Crystal	Symmetry	Theory	Atomic volume [Å^3/atom]
V2MoAl	Immm	MACE-MPA-0 (machine-learned potential)	14.2
SrCo2Ge2	I4/mmm	DFT (PBEsol)	16.9